* CdZnP2O6 [R3]: PBE+D3 (remark: doubtful: the cell and its end members may not have kept one structure) energy of mixing ΔE_mix (reference states: CdPO3 and ZnPO3, both in space group R3) 10.57 meV atom⁻¹